DFT results

orthorhombic Mg₂AgAlS₄ (Aem2, orthorhombic) / TPSS (remark: doubtful: it includes the strain energy of another functional's geometry) / formation energy per atom: -1.10 eV/atom
monoclinic H₈Mn₃P₂O₁₂ (P2₁/c, monoclinic) / r²SCAN+rVV10 (remark: not the ground state) / electron band mass: 0.45 mₑ